First-principles data

Within r2SCAN+rVV10, C14H9IN4O2 (space group P21) is found to have a main component V_zz of the EFG tensor at I of 111 ×10²¹ V/m², a quadrupole asymmetry parameter for iodine of 0.09, an abs(C_Q) for I of 1846 MHz and a highest NQR transition frequency for I of 553 MHz.
Nb2Ta2Ti3 (space group C2/m) was studied in DFT-r2SCAN, where its plasma energy ħω_p equals 5.22 eV, its Fermi velocity v_F (rms) equals 3.45 ×10⁵ m/s, its ρλ equals 6.65 ×10⁻¹⁶ Ω m², its plasma frequency along the direction where it is lowest equals 4.50 eV, its ω_p,max equals 6.03 eV and its ρ_0λ along the best axis equals 4.91 ×10⁻¹⁶ Ω m².
Nd3Rb4Se8Sm (space group R-3m) was studied in r2SCAN+rVV10, where its E above hull equals 1 meV/atom and its density ρ equals 5.05 g/cm³.
AlMg3Sr2 (space group R-3m) was studied in DFT-r2SCAN, where its main component V_zz of the EFG tensor at Sr equals -1.53 ×10²¹ V/m², its quadrupole asymmetry parameter for strontium equals 0.00, its abs(C_Q) for Sr equals 11.3 MHz, its highest NQR transition frequency for Sr equals 1.88 MHz, its main component V_zz of the EFG tensor at Mg equals -0.21 ×10²¹ V/m² and its quadrupole asymmetry parameter for magnesium equals 0.31.
Within DFT-r2SCAN, Ca2Au2InAl3 (space group Cm) is found to have a cell volume per atom of 20.9 Å³ per atom.
Within DFT-r2SCAN, Ag3Ge5P6 (space group I-43m) is found to have a ⟨q_Bader⟩(Ag) of 0.13 e, a ⟨q_Bader⟩(Ge) of 0.61 e and a ⟨q_Bader⟩(P) of -0.58 e.
OPtSc3 (space group Cmcm) was studied in DFT-r2SCAN, where its ε_2 at 0.5 eV excluding the intraband (Drude) term equals 61, its ε_2 at 0.75 eV excluding the intraband (Drude) term equals 29, its ε_2 at 1 eV excluding the intraband (Drude) term equals 24, its ε_2 at 1.25 eV excluding the intraband (Drude) term equals 30, its ε_2 at 1.5 eV excluding the intraband (Drude) term equals 22 and its ε_2 at 2 eV excluding the intraband (Drude) term equals 13.
EuHPZn (space group P63mc) was studied in DFT-r2SCAN, where its abs(C_Q) for Zn equals 1.56 MHz, its highest NQR transition frequency for Zn equals 0.468 MHz, its main component V_zz of the EFG tensor at P equals -4.46 ×10²¹ V/m², its quadrupole asymmetry parameter for phosphorus equals 0.00, its main component V_zz of the EFG tensor at H equals 0.37 ×10²¹ V/m² and its quadrupole asymmetry parameter for hydrogen equals 0.00.
LaSe4SiTl (space group P21/m) was studied in r2SCAN+rVV10, where its average Bader volume of Tl equals 30.8 Å3, its average Bader volume of La equals 22.1 Å3, its average Bader volume of Si equals 7.8 Å3 and its average Bader volume of Se equals 34.2 Å3.
Within DFT-r2SCAN, CoFe15 (space group Pm-3m) is found to have a spontaneous magnetization of 2.58 T and a spin polarization at the Fermi level of -65 %.
O6PbTc2 (space group R-3m) was studied in DFT-HSE06, where its theoretical band-gap energy equals 0.00 eV.
Within DFT-r2SCAN, B4Co2La2Rh3 (space group Fmmm) is found to have a net magnetic moment μ of 0.00 μB per atom.